Calculated properties

Formula, Symmetry, System, Method, Remark, Result
Bi₂Pt₂O₇ pyrochlore, -, "substitutional Zr impurity at the Bi site (Zr_Bi), at the chemical potentials of the host's decomposition phases", r²SCAN with HSE06 band edges, further charges may be stable, "E_f(q = +1, E_F = E_VBM) -0.22 eV"
Ca₂O(OH)₂, P-3m1, -, r²SCAN+rVV10, -, exfoliation energy 22.2 meV/Å²; exfoliation energy per atom 33 meV atom⁻¹; exfoliation energy from a more stable stacking 33.6 meV/Å²; monolayer ionization energy 4.53 eV; electron affinity of an isolated layer 0.66 eV
Cu₂InBSe₄, I-4, Se on the In site (Se_In), r²SCAN with HSE06 band edges, -, "zero-phonon line (ZPL) for hole capture at q = -1 0.92 eV; lattice relaxation energy for hole capture by the -1 charge state 0.31 eV; mean phonon energy E_ph for capture of a hole by the -1 charge state 7 meV; HR factor S, lower limit (h⁺ capture, charge state -1) 42.5; classical activation barrier to radiationless hole capture at a centre of charge -1 0.30 eV; free-to-bound emission peak (radiative hole capture, initial q = -1) 0.61 eV"
CdZn₄Te₄Se, Imm2, "H interstitial (Hᵢ), at the defect's most favorable μ limit", r²SCAN+rVV10 with HSE06 band edges, -, "E_f(q = +1, E_F = E_VBM) 1.19 eV; E_f(q = 0, E_F = E_VBM) 2.69 eV; E_f(q = -1, E_F = E_VBM) 3.25 eV"